{"formula": "adsorbate-free β-Si3N4(10-10)", "case": "N atom (bonded to 2 C and Hf, and to Si of the surface; one of 2 alike) of intact adsorbed Hf(NMe2)4, surface concentration Γ = 0.76 nm⁻²", "xc": "r2SCAN+rVV10", "remark": "at best metastable, as a reacted form is lower; a bond of the surface opens", "smallest bond length d(N–C) [Å]": 1.48, "longest N–C bond length [Å]": 1.50, "interatomic distance between bonded N and Hf atoms [Å]": 2.25, "interatomic distance of the N-Si bond (adsorbate to substrate) [Å]": 1.85, "z − z(top heavy atom of the adsorbate-free surface) [Å]": 2.2}
{"formula": "bare NiSi(010), in the setting Pnma, whose b is the shortest axis", "case": "N atom (in C2H6N; bonded to 2 C, and to Si and Ni of the surface) of reacted Ta(NMe2)5 (split into C8H24N4Ta (on Ni and Si) and C2H6N (on Ni and Si)), coverage 0.44 per nm²", "xc": "r2SCAN+rVV10", "remark": "the thin slab distorts; the surface is metastable, as it has a lower form; other products may be lower", "smallest bond length d(N–C) [Å]": 1.46, "longest N–C bond length [Å]": 1.47, "interatomic distance of the N-Si bond (adsorbate to substrate) [Å]": 1.83, "interatomic distance of the N-Ni bond (adsorbate to substrate) [Å]": 2.15, "z − z(top heavy atom of the adsorbate-free surface) [Å]": 1.7}
{"formula": "pristine p(2×2)-reconstructed Ge(100) with buckled dimers", "case": "N atom (bonded to 2 C and Si, and to Ge of the surface; one of 2 alike) of intact adsorbed SiH(NMe2)3, surface concentration Γ = 0.78 nm⁻²", "xc": "r2SCAN+rVV10", "smallest bond length d(N–C) [Å]": 1.48, "longest N–C bond length [Å]": 1.49, "interatomic distance between bonded N and Si atoms [Å]": 1.81, "interatomic distance of the N-Ge bond (adsorbate to substrate) [Å]": 2.19, "z − z(top heavy atom of the adsorbate-free surface) [Å]": 1.3}